First-principles data

Calculations on BaYF5 (space group C2/c) with r2SCAN yield a shear modulus μ of 33 GPa and an E-modulus of 86 GPa.